Computed values

Crystal	Symmetry	Theory	Compression modulus [GPa]
TbCd3	No. 194	r²SCAN	64
CoV2S4	C2/m	r²SCAN	80
Y3GaSe2	No. 71	r²SCAN	72
ZnNiGeO4	No. 91	r2SCAN+U	193